Task: estimate the r²SCAN result for Pd<sub>Ge</sub> in diamond-cubic germanium (Fd-3m, no. 227) (at the measured lattice, charge 0, atom: Ge with 1 Pd at 2.38 Å and 3 Ge at 2.40 to 2.46 Å, 2.4 Å from the defect) (remark: the ground state's spin is unsure).
Answer: Ge Bader charge q (ground state) 0.02 e and change in Ge Bader charge relative to the perfect crystal 0.02 e